Simulation summary

HSE06 gives the Si interstitial in Al3InP4 (space group P-43m) (an ordered alloy) (remark: the guest may have taken a host atom's site) a nearest-neighbour Si–P distance, charge state +4 of 2.25 Å and a nearest-neighbour Si–P distance, charge state 0 of 2.27 Å.